Calculated properties

At the r2SCAN ΔSCF level, a silver-for-aluminum substitution (Ag_Al) in α-Al2O3 in R-3c (charge -2, atom: Al with 6 O at 1.87 to 1.95 Å, 3.0 Å from the defect) (remark: such values missed their lab check, which had only other elements) shows a core-level Al 2p binding-energy shift (relative to the perfect crystal) of -1.20 eV, an initial-state part of the Al 2p shift (relative to the perfect crystal) of -1.20 eV and a final-state (screening) part of the Al 2p shift (relative to the perfect crystal) of 0.00 eV.